First-principles data

With vdW-DF, we obtain for TiNb$_{2}$Mn$_{3}$ (#123) (remark: doubtful: it includes the strain energy of another functional's geometry) a ΔH$_{f}$ of -0.18 eV atom⁻¹.
With DFT-r2SCAN, we obtain for LaCoH$_{5}$ (#71) (pressurized to 2 GPa) a lattice parameter along the a axis of 3.786 angstrom, a b of 4.790 angstrom, a c of 6.657 angstrom, a mass per unit volume of 5.581 g/cc, a mean nearest-neighbor separation of 1.712 angstrom and a shortest center-to-vertex distance in the H coordination polyhedron of 1.539 angstrom.
Calculations on Fe2Ni12GaSn (I4/mmm) with PET-OMat-S (machine-learned potential) yield an elastic tensor component C$_{44}$ of 110.5 GPa, a Hill-averaged Poisson ratio of 0.302, an aggregate compressional wave velocity V$_{P}$ of 5.650 km/s, a polycrystalline transverse sound velocity of 3.010 km/s and a θ$_{D}$ from the mean sound velocity of 442.3 K.
Calculations on Hf$_{3}$Si$_{2}$O$_{10}$ (#166) with DFT-r2SCAN yield a direction-averaged hole mass m$_{h}$ (harmonic mean) of 1.272 m_e.
Calculations on CoPd$_{2}$Ni$_{9}$ (#123) with DFT-r2SCAN yield a net spin moment of 0.76 μB per atom.
Calculations on Y2AuMg (Fm-3m) (-2% biaxial strain in the (111) plane) with DFT-r2SCAN yield a density of states within about 0.2 eV of the Fermi energy of 0.669 states/eV per atom, a mean carrier speed at the Fermi energy of 4.237 10⁵ m/s, an energy difference ΔE with respect to the unstrained lattice of 8.187 meV atom⁻¹ and an average in-plane stress (σ$_{xx}$ + σ$_{yy}$)/2 (tensile > 0) of -2.701 GPa.
With DFT-PBEsol, we obtain for Fe$_{7}$SnAl$_{4}$ (#164) a polycrystalline transverse sound velocity of 3.232 km/s and a θ$_{D}$ from the mean sound velocity of 463.4 K.
Calculations on Al$_{3}$BN$_{2}$Sb$_{2}$ (#6) with rVV10 yield a ΔH$_{f}$ of -0.30 eV atom⁻¹.